First-principles data

Within HSE06, interstitial carbon near the interface between amorphous Al2O3 and the underlying amorphous InGaZn4O7 (1.8 Å from interface 1 on the a-InGaZn4O7 side, q = +4: 3 O neighbours, q = 0: 1 O + 2 Zn neighbours) (remark: one site in one model; one charge is only metastable; not converged with the cell's size; its depth differs with its charge; this method missed its lab check; includes rebonding) is found to have an optical (vertical) transition level ε_opt(+1→+2) with respect to the valence band maximum of amorphous InGaZn4O7 of 0.34 eV, a lattice relaxation energy following the vertical +1 → +2 transition of 3.69 eV and a mass-weighted atomic displacement on charge capture or emission, ΔQ (+2/+1) of 21.8 amu^½ Å.